Computed values

gaseous PS, name: phosphorus monosulfide
functional: binary-encounter-Bethe (BEB) theory on G0W0 levels//ωB97X-D3(BJ)
remark: not checked against measurements
electron-impact ionization rate coefficient (Maxwellian electrons, kT = 2 eV): 4.3e-16 m³/s
electron-impact ionization rate coefficient (Maxwellian electrons, kT = 3 eV): 2.8e-15 m³/s
electron-impact ionization rate coefficient (Maxwellian electrons, kT = 5 eV): 1.5e-14 m³/s
electron-impact ionization rate coefficient (Maxwellian electrons, kT = 10 eV): 6.7e-14 m³/s

gaseous SeH(OtBu), name: (tert-butoxo)hydridoselenium
functional: binary-encounter-Bethe (BEB) theory on G0W0 levels//ωB97X-D3(BJ)
remark: not checked against measurements
electron-impact ionization rate coefficient (Maxwellian electrons, kT = 2 eV): 4.9e-16 m³/s
electron-impact ionization rate coefficient (Maxwellian electrons, kT = 3 eV): 3.8e-15 m³/s
electron-impact ionization rate coefficient (Maxwellian electrons, kT = 5 eV): 2.4e-14 m³/s
electron-impact ionization rate coefficient (Maxwellian electrons, kT = 10 eV): 1.3e-13 m³/s